Simulation summary

We ran HSE06 with spin-orbit coupling on BiInS2 (P21/m) and found that its SOC-induced band gap narrowing (HSE06) is 0.00 eV.